Computed values

- monoclinic ZrTi2Ta2MoO14 (space group P21/m, #11): r²SCAN+rVV10 theoretical density 5.64 g/cm3, ΔE vs. competing phases 44 meV per atom, cohesive energy 6.98 eV per atom
- monoclinic K2SbOF5 (space group C2/m, #12): r²SCAN+rVV10 theoretical density 3.79 g/cm3, ΔE vs. competing phases 13 meV per atom, cohesive energy 4.01 eV per atom
- monoclinic Ce2IrAg (space group P21/m, #11): r2SCAN theoretical density 9.53 g/cm3, ΔE vs. competing phases 20 meV per atom, cohesive energy 5.00 eV per atom, electronic density of states at the Fermi level N(EF) 1.60 per eV per atom
- monoclinic Sc7IrMo8O32 (space group P2, #3): r²SCAN+U theoretical density 5.41 g/cm3, ΔE vs. competing phases 47 meV per atom
- orthorhombic Mn4GeP (space group Pnma, #62): r2SCAN theoretical density 6.44 g/cm3, ΔE vs. competing phases 2 meV per atom, cohesive energy 3.75 eV per atom, electronic density of states at the Fermi level N(EF) 0.31 per eV per atom
- triclinic CuHf3V8O24 (space group P-1, #2): HSE06 theoretical density 4.77 g/cm3, ΔE vs. competing phases 40 meV per atom
- monoclinic Sb2Si2O7 (space group C2/m, #12): r2SCAN theoretical density 4.66 g/cm3, ΔE vs. competing phases 138 meV per atom, cohesive energy 5.27 eV per atom
- orthorhombic CaGd2ThS6 (space group Pmn21, #31): r2SCAN theoretical density 5.70 g/cm3, ΔE vs. competing phases 62 meV per atom, cohesive energy 5.68 eV per atom